Simulation summary

crystal	case	theory	electron affinity [eV]
(1 0 1) rutile-type calcium chloride surface	3.5 Å film	DFT (r2SCAN)	1.8